Simulation summary

Formula; Symmetry; Functional; N(E_F) [per eV per atom]
LaPdGaN; P4/nmm; r2SCAN; 0.31
MgSi; P-1; r2SCAN; 0.24
RhHfTe4; P2/m; r2SCAN+rVV10; 0.41
BaMg4Sn3; P4/mmm; r2SCAN; 0.099
RhIr; I41/amd; r2SCAN; 1.00
PrCrB4; Pbam; r2SCAN; 0.057
KRh2SbP; I4mm; r2SCAN; 0.27
Mn2NbSe6; C2/m; r2SCAN+rVV10; 0.34
Mg17Al11Si; Cm; r2SCAN; 0.32
Pd4Cu2Ga; P1; r2SCAN; 0.37
MgRhPtGa; F-43m; r2SCAN; 0.50
TiV2Cu; P4mm; r2SCAN; 0.96